Calculated properties

TiMoTe4 [Pmn21], isolated sheet, 2 layers
functional: DFT-LDA
remark: doubtful
work function φ: 5.18 eV

molybdenum mononitride (11-20) [P63/mmc], 5.6 Å film
functional: r2SCAN meta-GGA
work function φ: 4.19 eV
lab value: MoN (phase not stated): work function = 5.33 eV (capacitor top electrode material)